DFT results

When In8AgCu3Au2 [P1, triclinic] is calculated with r2SCAN, the volume per atom is 20.7 Å^3/atom. We ran vdW-DF2 on Ag_{Si} in chalcopyrite MgSiAs2 (1/16 substitution) and found that its energy of substitution is 2.12 eV. We ran PBEsol on V_{As}⁰ in Ru2MnAs [P4/mmm, tetragonal] (32-atom supercell, elemental reference states) and found that its defect formation energy is 1.28 eV. We ran MEAM (force field) on Co7Pt3 [C2/m] (remark: without LO-TO splitting) and found that its highest phonon wavenumber at q = 0 (without LO–TO splitting) is 238 cm⁻¹. When MgSr2S3 [P-3m1, trigonal] is calculated with PET-OMat-S (machine-learned potential), the ΔE_f is -1.85 eV per atom. When Fe substituting for Ru in hcp Ru [P63/mmc] (1 in 36) is calculated with HSE06, the energy of substitution is 0.33 eV. We ran PBEsol on V_{Sb}⁰ in La5Si2Sb [Fmmm, orthorhombic] (32-atom supercell, elemental reference states) and found that its defect formation energy is 3.76 eV. When Au3AgLa6 [Amm2, orthorhombic] is calculated with PBEsol, the bulk elastic modulus is 49 GPa. When Zr6IrSb2 [P-62m] is calculated with optB88-vdW, the electronic density of states near the Fermi level (within about 0.4 eV) is 0.854 states/eV per atom. We ran rev-vdW-DF2 on Si_{In} (8-fold site) in In9Mg2Sr3 [C2/m, monoclinic] (1/18 substitution) and found that its electronic density of states near the Fermi level (within about 0.4 eV) is 0.395 states/eV per atom. We ran TM on ordered In0.4Al0.6P0.4As0.6 [C2, monoclinic] (remark: doubtful) and found that its electron band mass is 0.34 m₀. We ran PBEsol on AlPd2Zr3 [P4/mmm, tetragonal] and found that its electronic density of states near the Fermi level (within about 0.4 eV) is 0.871 states/eV per atom. We ran vdW-DF-cx on a (100)-oriented Ni5Mn surface [Cmmm, orthorhombic] (5.2 Å thick) and found that its electronic density of states near the Fermi level (within about 0.2 eV) is 1.723 states/eV per atom, its near-E_F spin polarization is -44.82 % and its maximum site-projected spin moment is 3.829 μ_B. We ran BEEF-vdW on ordered Ba1.5Sr0.5CaMg [Immm, orthorhombic] and found that its electronic density of states near the Fermi level (within about 0.4 eV) is 1.244 states/eV per atom. We ran vdW-DF-cx on a (001)-oriented Sn3InLa3 surface [C2/m, monoclinic] (14.7 Å thick) (remark: doubtful: it includes the strain energy of another functional's geometry) and found that its E_surf is 1.03 J m-2. We ran HISS on Co_{Bi} in Bi2Se3O10 [C2/c, monoclinic] (1/4 substitution) and found that its calculated widest band gap in the vicinity of the Fermi level is 3.223 eV, its calculated gap between the highest occupied and lowest unoccupied levels is 3.223 eV, its total spin magnetic moment of the cell is 4 μ_B and its maximum site-projected spin moment is 3.188 μ_B. When a two-dimensional (2D) nanosheet of ordered GeSe0.5Te0.5 is calculated with LDA (remark: doubtful), the conduction band minimum below the vacuum level is 3.73 eV. We ran r2SCAN on Ti8V4PdAu3 [Cm] and found that its average distance between Au and its 12 nearest neighbours is 2.793 Å and its average distance between Pd and its 12 nearest neighbours is 2.768 Å. We ran r2SCAN+D3(BJ)-ATM on Ag_{Mg} in wolframite-type WMgO4 (1/4 substitution) and found that its total spin magnetic moment of the cell is 1 μ_B and its maximum site-projected spin moment is 0.492 μ_B. We ran r2SCAN+rVV10 on Mn_{V} (site 1 of 2) in GaCrV2O6 [R3, rhombohedral] (1/8 substitution) and found that its total spin magnetic moment of the cell is 6 μ_B and its maximum site-projected spin moment is 3.897 μ_B. We ran HSE06 on Sn2KSe2S2 [P1, triclinic] and found that its calculated band gap is 2.30 eV. We ran PET-OMat-S (machine-learned potential) on V_{Pt}⁰ (site 3 of 5) in PtSeTe [P3m1, trigonal] (45-atom supercell, elemental reference states) (remark: doubtful: it includes the strain energy of another functional's geometry) and found that its defect formation energy is 2.18 eV. When the (11-20) surface of Pt3Pd2Zn4 [P-3m1] (4.3 Å film) is calculated with PET-MAD-S 1.6 (machine-learned potential), the E_surf is 1.44 J m-2. We ran r2SCAN on InB5N4As2 [Cm, monoclinic] and found that its calculated widest band gap in the vicinity of the Fermi level is 0.209 eV and its calculated gap between the highest occupied and lowest unoccupied levels is 0.209 eV.